Crystal	Symmetry	Functional	Equilibrium volume V0 from ML force field relaxation only (no DFT relaxation) [Å3/atom]	MLFF formation energy E_form of the MLFF-optimised structure without DFT re-optimisation [eV/atom]	Energy relative to competing phases from a machine-learning potential, on a geometry optimized with the potential but not with DFT [meV atom⁻¹]
FeBe3B2	P-4m2	a learned potential, on a structure that the potential relaxed and DFT didn't	8.35	0.033	196